{"formula": "bare Au(111)", "case": "ordered monolayer of the thiol C11H25NS (R-SH → RS* + ½ H2, R = 11-aminoundecyl), 4.58 molecules per nm², 1 per cell", "xc": "r2SCAN+rVV10 on rev-vdW-DF2 geometries", "remark": "not checked against measurements; without the herringbone reconstruction", "work function of the bare surface [eV]": 5.25}
{"formula": "bare Mo(110)", "case": "ordered monolayer of the amine C8H19N (R-NH2 → RNH2*, R = octyl), 3.58 molecules per nm², 1 per cell", "xc": "optB88-vdW on rev-vdW-DF2 geometries", "remark": "not checked against measurements; noisy by about 0.05 eV", "work function of the bare surface [eV]": 4.85}
{"formula": "bare W(110)", "case": "ordered monolayer of the carboxylic acid C11H5F17O2 (R-COOH → RCOO* + ½ H2, R = 1H,1H,2H,2H-perfluorodecyl), 2.36 molecules per nm², 1 per cell", "xc": "optB88-vdW on rev-vdW-DF2 geometries", "remark": "not checked against measurements; noisy by about 0.05 eV", "work function of the bare surface [eV]": 5.06}
{"formula": "clean Ru(0001)", "case": "ordered monolayer of the phosphonic acid C11H26NO3P (R-PO(OH)2 → RPO3H* + ½ H2, R = 11-aminoundecyl), 4.54 × 10¹⁴ molecules/cm², 2 per cell", "xc": "optB88-vdW on rev-vdW-DF2 geometries", "remark": "not checked against measurements; noisy by about 0.05 eV", "work function of the bare surface [eV]": 5.32}